[rSCAN] As5 Ga2 In4 P1 [Pm]: computed largest Eg near the Fermi energy = 0.308 eV, computed gap between the highest occupied and lowest unoccupied levels = 0.308 eV
[HISS] Cd3 S4 Zn1 [R3m]: computed largest Eg near the Fermi energy = 2.746 eV, computed gap between the highest occupied and lowest unoccupied levels = 2.746 eV
[DFT-PBEsol] LiH₃N₃C₃O₃Cl [R3m], Cl-site Br (BrCl), 1/4 substitution: computed largest Eg near the Fermi energy = 4.589 eV, computed gap between the highest occupied and lowest unoccupied levels = 4.589 eV
[DFT-HSE06] KNa2SbCl6 [R3]: computed largest Eg near the Fermi energy = 4.559 eV, computed gap between the highest occupied and lowest unoccupied levels = 4.559 eV
[DFT-r2SCAN] chalcopyrite magnesium germanium diarsenide, As-site Cl (ClAs), 1/16 substitution: computed largest Eg near the Fermi energy = 0.274 eV, computed gap between the highest occupied and lowest unoccupied levels = 0.274 eV
[DFT-HSE06] Cl6 Cs2 Mn1 [Fm3̄m]: computed largest Eg near the Fermi energy = 2.186 eV, computed gap between the highest occupied and lowest unoccupied levels = 2.186 eV, max. atomic spin moment ms = 3.252 Bohr magnetons
[DFT (LDA)] Al2 Na2 S1 Se3 [C2]: computed largest Eg near the Fermi energy = 2.607 eV, computed gap between the highest occupied and lowest unoccupied levels = 2.607 eV
[DFT-r2SCAN] F6 Pb1 Re1 [R3̄], neutral interstitial Re (Reᵢ), 32 atoms per supercell (remark: doubtful): computed largest Eg near the Fermi energy = 1.474 eV, computed gap between the highest occupied and lowest unoccupied levels = 1.474 eV
[B3PW91] hexagonal Cs4RbKSb2 [No. 187], neutral antisite potassium on the rubidium sublattice, calculated in a cell of 32 atoms: computed largest Eg near the Fermi energy = 1.121 eV, computed gap between the highest occupied and lowest unoccupied levels = 1.121 eV
[r2SCAN+D3(BJ)-ATM] Ca1 Hf1 N2 [R3̄m], N-site C (CN), 1/14 substitution: computed largest Eg near the Fermi energy = 0.662 eV, computed gap between the highest occupied and lowest unoccupied levels = 0.000 eV
[WC] Cd1 Mg1 Te4 Zn2 [Pm], Te-site As (AsTe) (next to 1 Cd, 2 Mg and 1 Zn), 25% As substitution: computed largest Eg near the Fermi energy = 1.091 eV, computed gap between the highest occupied and lowest unoccupied levels = 0.000 eV
[GW (G0W0 from r2SCAN)] Cl6 Rb1 Ru1 [R3̄m], Cl-site Br (BrCl), 1/24 substitution: computed largest Eg near the Fermi energy = 2.486 eV, computed gap between the highest occupied and lowest unoccupied levels = 2.486 eV
[M05-2X] HfZr3O8 [C222], neutral Hf interstitial, 36-atom cell (remark: doubtful: a label or description may not fit the structure that was computed): computed largest Eg near the Fermi energy = 4.587 eV, computed gap between the highest occupied and lowest unoccupied levels = 3.356 eV
[vdW-DF] Cl1 Cs1 F2 [R3̄m], Cl-site S (SCl), 1/8 substitution: computed largest Eg near the Fermi energy = 2.016 eV, computed gap between the highest occupied and lowest unoccupied levels = 0.000 eV
[B1WC] Ca3Al3Si2TaO14 [P321], neutral Ca vacancy, 46-atom cell: computed largest Eg near the Fermi energy = 4.430 eV, net magnetic moment of the simulation cell (spin only) = 2 Bohr magnetons, max. atomic spin moment ms = 0.502 Bohr magnetons
[DD-r2SCANH] YGe2TaO8 [I-4]: computed largest Eg near the Fermi energy = 5.704 eV, computed gap between the highest occupied and lowest unoccupied levels = 5.704 eV